r²SCAN+rVV10 run on GeSbTe3 (space group No. 148) finished: magnetization M = 0.00 μB per atom
r²SCAN run on TaNi4Bi (space group No. 129), (0 0 1) face, NM calculation finished: vacuum work function = 3.85 eV
r²SCAN run on BaSrSn (space group No. 62), (0 0 1) face (remark: on (001), N next to Ba and Sr, H to Ba, Sn and Sr) finished: final-state energy for NH3 dissociation onto adjacent sites (r2SCAN) = -1.41 eV
r²SCAN+rVV10 run on AcSBr (space group No. 61) finished: magnetization M = 0.00 μB per atom
r²SCAN+U+rVV10 run on KNi2TiO3(AsO4) (space group No. 148), (0001) face finished: ionization potential = 4.65 eV
r²SCAN run on Ti2SiC MAX phase finished: bulk modulus B = 174 GPa
r²SCAN+rVV10 run on GeSi2O6 (space group No. 5) finished: electron density-of-states effective mass = 0.51 m_0, m*_DOS,h = 10.74 m_0, smallest splitting between the lowest and next conduction bands near the conduction band minimum = 3.65 eV, effective electron mass m_n* in the direction of lowest mass = 0.49 m_0, electron effective mass in the heaviest direction = 0.57 m_0, energy separation between the CBM and the opposite-spin conduction band edge = 0.00 eV
r²SCAN run on LiSc3O4 (space group No. 139) finished: bulk modulus B = 178 GPa